Calculated properties

r²SCAN predicts that H at an interstitial site in amorphous In-Ga-Sn oxide (In:Ga:Sn = 4:1:1 at. ratio) (q = -1, H attached to an O that binds In at 2.15 Å and 2.16 Å, with the second-nearest O 1.75 Å from H) (remark: a learned potential made the glass; this method's wavenumbers just missed their lab check) has a calculated harmonic O-H stretch frequency of 3414 cm⁻¹, a R_O-H of 0.979 angstrom and a QTAIM charge of H of 0.60 e.

ωB97M-V/SMD//B3LYP-D4 gives the third intermediate in the aqueous cleavage of the Si-N bond of Si(NH2)3-NHSi(CH3)3 (a cluster model of SiCN) by HF (3 further explicit waters, etchant at 1 mol/L, associative path; at this point: adduct) a Wiberg index of the scissile Si–N bond to the leaving group of 0.39, an IAO charge on the central Si atom of 1.77 e, an IAO charge on the leaving N of -0.93 e and a WBI of the newly formed Si–F bond of 0.48.